DFT results

CuGaTeS (Cc, no. 9)
functional: r²SCAN
K_0: 67 GPa

Sc6Ni16Si7 (Fm-3m)
functional: r²SCAN
K_0: 176 GPa

AcPtGe3 (I4mm, no. 107)
functional: r2SCAN+rVV10
K_0: 106 GPa

Ti4Cd3 (I4/mmm, no. 139)
functional: r²SCAN
K_0: 95 GPa

Na2Ti3O7 (P21/m, no. 11)
functional: r²SCAN
K_0: 105 GPa

CuCdAlS3 (Cm, no. 8)
functional: r²SCAN
K_0: 76 GPa

MgZn2Te3 (Cmc21, no. 36)
functional: r2SCAN+rVV10
K_0: 47 GPa

NbTcBe4 (F-43m, no. 216)
functional: r²SCAN
K_0: 197 GPa

BaDyCuTe3 (Cmcm, no. 63)
functional: r2SCAN+rVV10
K_0: 43 GPa

CoMnV4O12 (C2, no. 5)
functional: r2SCAN+U
K_0: 59 GPa

thiospinel MnSc2S4
functional: r²SCAN
K_0: 76 GPa

Na3Cd2In9 (Immm, no. 71)
functional: r2SCAN+rVV10
K_0: 38 GPa

Ba2In2O5 (Pbca, no. 61)
functional: r²SCAN
K_0: 50 GPa

TlAgO2 (R-3m, no. 166)
functional: r2SCAN+rVV10
K_0: 110 GPa

Hf6C5 (C2/m)
functional: r2SCAN+rVV10
K_0: 213 GPa

orthorhombic LiMnO2
functional: r2SCAN+U
K_0: 116 GPa

inverse perovskite Ti3InN
functional: PBEsol
K_0: 169 GPa

AuScO2 (P63/mmc, no. 194)
functional: r²SCAN
K_0: 150 GPa

Bi3SeS3 (P21/m)
functional: r2SCAN+rVV10
K_0: 44 GPa

Ga7BN8 (Cm)
functional: r²SCAN
K_0: 209 GPa

LiFeP (P4/nmm, no. 129)
functional: PBEsol
K_0: 83 GPa

La2GeP (Cmcm, no. 63)
functional: r²SCAN
K_0: 70 GPa

Tl2PdSe2 (Pbam, no. 55)
functional: r2SCAN+rVV10
K_0: 43 GPa

LaCu2In2 (C2/m, no. 12)
functional: PBEsol
K_0: 78 GPa

YNi2Ga2 (P4/nmm, no. 129)
functional: r2SCAN+rVV10
K_0: 125 GPa

Ti2Te3S3 (Pm)
functional: r2SCAN+rVV10
K_0: 35 GPa

La4ThSb5 (I4/m)
functional: r²SCAN
K_0: 61 GPa

HgGa4Sb4Te (R3m, no. 160)
functional: r2SCAN+rVV10
K_0: 53 GPa

Sm2Dy3Ga4 (P21/c)
functional: r²SCAN
K_0: 65 GPa

ThZn3 (P63/mmc, no. 194)
functional: r²SCAN
K_0: 90 GPa

MgIn2Se2S2 (R-3m, no. 166)
functional: r2SCAN+rVV10
K_0: 35 GPa

CdZn4Te4S (Imm2, no. 44)
functional: r2SCAN+rVV10
K_0: 54 GPa